Simulation summary

Compound & System & Method & Remark & Result \\
\hline
a free-standing (111) film of 3 cation layers cut from monoclinic (P21/c) HfO2 & with 4 H2O taken up on each face per 49 Å² cell & r²SCAN+rVV10 & not checked against measurements & mean bond length in cation plane 1 from each surface, averaged over both sides 2.127 Å; mean bond length in cation plane 2 from each surface, averaged over both sides 2.120 Å \\
substrate-free Hf₀.₅Zr₀.₅O₂ film 6 cation layers thick, cut parallel to the (001) plane of the monoclinic P21/c crystal & clean slab, biaxial strain ε = +1.5%, Hf planes alternating with Zr planes & r²SCAN+rVV10 & not checked against measurements & mean metal–ligand bond distance ⟨d⟩ in metal layer 1 numbered from the termination with the higher vacuum level 2.067 Å; mean metal–ligand bond distance ⟨d⟩ in metal layer 2 numbered from the termination with the higher vacuum level 2.133 Å; mean metal–ligand bond distance ⟨d⟩ in metal layer 3 numbered from the termination with the higher vacuum level 2.141 Å; mean metal–ligand bond distance ⟨d⟩ in metal layer 4 numbered from the termination with the higher vacuum level 2.141 Å; mean metal–ligand bond distance ⟨d⟩ in metal layer 5 numbered from the termination with the higher vacuum level 2.130 Å; mean metal–ligand bond distance ⟨d⟩ in metal layer 6 numbered from the termination with the higher vacuum level 2.067 Å \\
slab model of the orthorhombic Pbcn ZrO₂ (100) surface (free-standing, 6 cation layers) & orientation given in the axes of a 5.0 × 5.6 × 5.2 Å cell, both faces clean & r²SCAN+rVV10 & not checked against measurements; the Pbcn crystal isn't quite a minimum; it may have no barrier to the lower form; only metastable & mean metal–ligand bond distance ⟨d⟩ in metal layer 1 numbered from the termination with the higher vacuum level 2.069 Å; mean metal–ligand bond distance ⟨d⟩ in metal layer 2 numbered from the termination with the higher vacuum level 2.114 Å; mean metal–ligand bond distance ⟨d⟩ in metal layer 3 numbered from the termination with the higher vacuum level 2.137 Å; mean metal–ligand bond distance ⟨d⟩ in metal layer 4 numbered from the termination with the higher vacuum level 2.134 Å; mean metal–ligand bond distance ⟨d⟩ in metal layer 5 numbered from the termination with the higher vacuum level 2.161 Å; mean metal–ligand bond distance ⟨d⟩ in metal layer 6 numbered from the termination with the higher vacuum level 2.070 Å \\